DFT results

r2SCAN predicts that Ba8Sn2Sb (space group C2/m) (remark: metallic, and in good metals electrons carry most of the heat) has a bulk-to-shear modulus ratio of 1.68, a longitudinal speed of sound of 2.54 km/s, a sound velocity v<sub>T</sub> (shear mode) of 1.47 km/s, a Debye velocity of 1.63 km/s, a Debye temperature T<sub>D</sub> of 134 K and a minimum lattice thermal conductivity κ<sub>min</sub> of 0.23 W/m-K.
r2SCAN gives Pb<sub>2</sub>RbF<sub>7</sub> (space group Cmmm, #65) a Rb 4p orbital occupancy per atom of 6.0, an occupied Rb 4p band center relative to the Fermi level of -9.43 eV, a Pb 6s orbital occupancy per atom of 1.4, an occupied Pb 6s band center relative to the Fermi level of -6.00 eV, a Pb 6p orbital occupancy per atom of 0.7 and an occupied Pb 6p band center relative to the Fermi level of -5.06 eV.
r2SCAN predicts that Ti<sub>2</sub>Sc<sub>2</sub>N<sub>3</sub> (space group C2/m, #12) has an unscreened plasma energy of the conduction electrons of 2.65 eV, a lowest of the three principal unscreened plasma energies of 2.19 eV, a position of the lowest plasmon resonance of 13.57 eV, an α<sub>s</sub> (opaque sample) of 50 %, a light transmittance τ<sub>v</sub> of a 10 nm layer of 31 % and a width of the hyperbolic region of 0.00 eV.
r2SCAN predicts that In<sub>3</sub>Au<sub>2</sub>CuY<sub>2</sub>Ca (space group Amm2, #38) has an ε″ (interband, 3 eV) of 13 and an ε″ (interband, 5 eV) of 5.2.
r2SCAN gives RuMo<sub>3</sub>V<sub>4</sub> (space group Pmmm, #47) an elastic modulus c<sub>44</sub> of 148 GPa, an elastic modulus c<sub>55</sub> of 70.5 GPa and an elastic modulus c<sub>66</sub> of 80.0 GPa.
r2SCAN gives NaNO (space group P21/c) a compression modulus of 45 GPa.
r2SCAN predicts that PdMoNbTi (space group P4mm, #99) has a wavelength at the reflectance minimum of 390 nm and a reflectivity at the dip of 52 %.
r2SCAN+rVV10 predicts that AuLaSe<sub>2</sub> (space group Pbcm, #57) has a La-site V<sub>zz</sub> of -5.12 ×10²¹ V/m², a lanthanum electric field gradient (EFG) asymmetry parameter of 0.18, an absolute value of eQV_zz/h at the lanthanum nucleus of 25.5 MHz and a highest La NQR frequency of 5.44 MHz.
r2SCAN gives Zn<sub>6</sub>PdCa<sub>2</sub> (space group P-3m1, #164) an absolute value of eQV_zz/h at the palladium nucleus of 5.23 MHz, a highest Pd NQR frequency of 1.57 MHz, a Zn-site V<sub>zz</sub> of -2.23 ×10²¹ V/m², a zinc electric field gradient (EFG) asymmetry parameter of 0.88, an absolute value of eQV_zz/h at the zinc nucleus of 6.59 MHz and a highest Zn NQR frequency of 1.78 MHz.
HSE06 gives C<sub>20</sub>H<sub>8</sub>NiS<sub>12</sub> (space group P-1, #2) a calculated E<sub>gap</sub> of 0.12 eV.
r2SCAN predicts that La2Sc2Si2O (space group I4/mmm) has an E<sub>f</sub> of -1.56 eV atom⁻¹.
r2SCAN predicts that Pt<sub>4</sub>PdCa<sub>2</sub>Sb<sub>3</sub> (space group P-4m2, #115) has an optical dielectric constant (real part, 633 nm) of -4.6 and an absorptive part ε<sub>2</sub> of the complex permittivity for 633 nm light of 14.
r2SCAN+rVV10 gives GaKCl<sub>3</sub> (space group P2<sub>1</sub>/c, #14) an effective electron mass at 14° to the ab-plane normal of 2.0 m_e, an electron effective mass along [010] of 6.2 m_e and an electron m* at 14° relative to the a axis of 9.9 m_e.
r2SCAN predicts that Sn-119 Moessbauer spectrometry of Sn<sub>4</sub>Ga<sub>2</sub>In (space group Cmmm, #65) has a mean isomer shift δ with respect to CaSnO<sub>3</sub> or SnO<sub>2</sub> of 2.61 mm/s.
HSE06 predicts that GaLiFr<sub>2</sub>F<sub>6</sub> (space group P-3m1, #164) has a calculated minimum direct band gap of 8.26 eV, a calculated E<sub>g</sub>^SOC of 7.73 eV and a calculated spin-orbit-corrected direct band-gap energy of 7.73 eV.
r2SCAN predicts that Ga<sub>2</sub>RhSr (space group Pnma, #62) has an ω<sub>p</sub> of 1.96 eV, a root-mean-square Fermi velocity of 3.39 ×10⁵ m/s, a product of electrical resistivity ρ and carrier mean free path λ of 45.3 ×10⁻¹⁶ Ω m², a minimum plasma frequency of 1.44 eV, a plasma frequency along the direction where it is highest of 2.45 eV and a best-axis ρλ of 32.8 ×10⁻¹⁶ Ω m².
r2SCAN+rVV10 gives ThPbCl<sub>14</sub> (space group P1, #1) a Pb-site V<sub>zz</sub> of -26.0 ×10²¹ V/m², a lead electric field gradient (EFG) asymmetry parameter of 0.81, a Th-site V<sub>zz</sub> of -34.6 ×10²¹ V/m², a thorium electric field gradient (EFG) asymmetry parameter of 0.85, an absolute value of eQV_zz/h at the thorium nucleus of 2599 MHz and a highest Th NQR frequency of 705 MHz.
r2SCAN gives AuNi<sub>2</sub>Y<sub>2</sub> (space group P4/mbm, #127) a width of the hyperbolic region of 0.00 eV and an average interband ε₂ between 800 and 2500 nm of 36.
r2SCAN gives GaPt<sub>5</sub> (space group Cmmm, #65) an elastic modulus c<sub>44</sub> of 88.0 GPa, an elastic modulus c<sub>55</sub> of 82.7 GPa and an elastic modulus c<sub>66</sub> of 69.5 GPa.
r2SCAN predicts that SnIn<sub>2</sub>O<sub>5</sub> (space group Pnma, #62) has a convex hull distance ΔE<sub>hull</sub> of 77 meV/atom, a cohesive energy of 4.56 eV atom⁻¹, a calculated density of 7.07 g/cm³ and a formation energy per atom including spin-orbit coupling of -1.776 eV atom⁻¹.
r2SCAN+rVV10 gives C6H14N8O4 (space group P21/c) a mean Bader charge on carbon atoms of 1.19 e, a mean Bader charge on hydrogen atoms of 0.48 e, a mean Bader charge on oxygen atoms of -1.27 e and a mean Bader charge on nitrogen atoms of -1.10 e.
r2SCAN+U gives ULiNaBr<sub>6</sub> (space group P-31c, #163) a Na-site V<sub>zz</sub> of -0.051 ×10²¹ V/m², a sodium electric field gradient (EFG) asymmetry parameter of 0.00, an absolute value of eQV_zz/h at the sodium nucleus of 0.128 MHz, a highest Na NQR frequency of 0.064 MHz, a Li-site V<sub>zz</sub> of -0.007 ×10²¹ V/m² and a lithium electric field gradient (EFG) asymmetry parameter of 0.00.
r2SCAN shifted to the HSE06 gap gives KGeVS<sub>3</sub> (space group P2<sub>1</sub>/m, #11) a n(0) of 2.99, an ε<sub>∞</sub> of 8.92, a refractive index at 589 nm of 3.04, a Δn (long-wavelength limit) of 0.912, a birefringence Δn at 589 nm of 0.854 and an E<sub>onset</sub> (direct absorption, α = 1/μm) of 0.93 eV.
r2SCAN predicts that RuMn<sub>4</sub>Mo (space group F-43m, #216) has a reflectivity (450 nm) of 61 %, a reflectivity (550 nm) of 58 %, a reflectivity (633 nm) of 59 % and a reflectivity (650 nm) of 59 %.